Calculated properties

Q: What does r²SCAN give for tetragonal Ba2AgAu4Bi3 (space group P-4m2, #115)?
A: The min. optical phonon freq. at Γ (imag. as negative) is -31.63 cm-1.

Q: What does HSE06 give for Sc2RuZn2 (space group I4/mmm)?
A: The mean density of states in a window of roughly ±0.2 eV centred on E_F is 0.224 states/eV per atom.

Task: estimate the AK13 result for 1T-SnSe2 (+2% uniaxial strain along [0001]).
Answer: computed lowest direct band-gap energy E_dir 1.816 eV
Measurements on unstrained SnSe2 (CdI2 type, P-3m1) find a smallest direct gap of 1.62 eV (single crystal, 300 K, forbidden direct transitions, optical absorption edge).

Task: estimate the r²SCAN result for Cd2OTe (space group P3m1) (at 1 GPa).
Answer: min. optical phonon freq. at Γ (imag. as negative) 22.39 cm-1

Q: What does HSE06 give for NiAs-type IrSb?
A: The computed E_g is 0.00 eV.

Task: estimate the MACE-MPA-0 (machine-learned potential) result for tetragonal Au2Cu2Sn (space group I4mm, #107).
Answer: volume 16.9 Å³ per atom

Q: What does HSE06 give for orthorhombic Rb2NaAgTiSe4 (space group C222, #21) (at 8 GPa)?
A: The computed E_g is 1.87 eV.

Task: estimate the HSE06 result for orthorhombic YMnNiGe2 (space group F222, #22).
Answer: mean density of states in a window of roughly ±0.4 eV centred on E_F 0.243 states/eV per atom, spin polarisation of the electronic states near the Fermi level 2.36 % and max. atomic spin moment m_s 4.051 μB